First-principles data

At the PBEsol level, Mg$_3$Al$_2$O$_6$ (magnesium aluminum oxide) (space group R3m, no. 160) (under biaxial strain of -1.6% in the (0001) plane) shows a mean electron mass of 0.35 m_e. According to r²SCAN, Hf$_2$N$_2$O (space group C2/c, no. 15) has a mean electron mass of 0.77 m_e. At the PBE+D3 level, InAlO$_3$ (indium aluminum oxide) (space group R3c, no. 161) shows a mean electron mass of 0.28 m_e. At the LAK level, ScNbO$_4$ (scandium niobium oxide) (space group Cmmm, no. 65) shows a mean electron mass of 0.89 m_e. At the PBE level, MgZnGe2O6 (space group R3) shows a mean electron mass of 0.30 m_e. According to GLLB-SC, Ge$_2$STe (space group Cm, no. 8) (+2% (001) biaxial strain, out-of-plane dimension fixed) has a mean electron mass of 0.26 m_e. According to PBEsol, Cd$_3$Mg$_3$SeTe$_5$ (space group P3m1, no. 156) (under biaxial strain of +3.6% in the (10-10) plane) has a mean electron mass of 0.11 m_e. At the WC level, K$_3$GaP$_2$ (potassium gallium phosphide) (space group C2/c, no. 15) shows a mean electron mass of 0.33 m_e. According to r²SCAN, LiLaW2Se8 (space group I-4) has a mean electron mass of 0.87 m_e. According to PBEsol, cubic antiperovskite Ca$_3$NSb has a mean electron mass of 0.13 m_e. At the PBE level, RbH$_8$AlN$_4$ (space group P4/n, no. 85) shows a mean electron mass of 0.42 m_e. At the vdW-DF-C09 level, Sc$_4$SeTe$_5$ (space group Cm, no. 8) shows a mean electron mass of 0.64 m_e.